GaN (wurtzite), Li content 8.33% and Ta content 8.33% of cation sites, stress-free, one quasi-random Ga40Li4Ta4N48 cell by PBEsol (remark: not checked against measurements) => unit-cell parameter a 3.223 angstrom, c-axis lattice parameter 5.178 angstrom
wz-AlN with Zr and compensating vacancies on 6.25% and 2.08% of the cation lattice sites, respectively, (0001) film at -3% biaxial strain, one quasi-random Al44Zr3N48 cell by r2SCAN (remark: not checked against measurements) => unit-cell parameter a 3.058 angstrom, c-axis lattice parameter 5.067 angstrom
cubic (B1) Al0.75Sc0.25N with 4.17% cation-site Mg and 4.17% anion-site O substitution, stress-free, one quasi-random Al34Sc12Mg2N46O2 cell by r2SCAN (remark: not checked against measurements) => unit-cell parameter a 4.184 angstrom
AlN (wurtzite), Zn content 37.5% and Mo content 12.5% of cation sites, stress-free, one quasi-random Al24Zn18Mo6N48 cell by HSE06 (remark: not checked against measurements; only r2SCAN+rVV10 found the lowest electronic state; an electronic state is unsure) => unit-cell parameter a 3.219 angstrom, c-axis lattice parameter 5.108 angstrom
ZrBe2 in P6/mmm, no. 191 by RPBE (remark: the lattice has imaginary phonons at 295 K in one or more functionals) => a-axis lattice constant 3.8376 angstrom, c-axis lattice parameter 3.2674 angstrom; vs experimental value: a = 3.82, c = 3.24 Å (AlB2 type, X-ray diffraction)
vacancy-compensated Sc-doped Pca2₁ Hf0.5Zr0.5O2, Sc on 18.8% of cation sites and vacancies on 4.69% of O sites, stress-free, one quasi-random Hf13Zr13Sc6O61 cell by PBEsol (remark: not checked against measurements; the polar phase is strongly distorted; a more distorted form of the stress-free polar phase is lower) => unit-cell parameter a 5.167 angstrom, b-axis lattice constant 5.047 angstrom, c-axis lattice parameter 5.069 angstrom
zb-AlN:B with B on 25% of cation sites, stress-free, one quasi-random Al36B12N48 cell by r2SCAN+rVV10 (remark: not checked against measurements) => unit-cell parameter a 4.187 angstrom
Ca-Hf co-doped h-BN-like GaN (12.5% Ca, 12.5% Hf of cation sites), constrained to be planar, stress-free, one quasi-random Ga36Ca6Hf6N48 cell by LDA (remark: not checked against measurements) => unit-cell parameter a 3.420 angstrom, c-axis lattice parameter 4.626 angstrom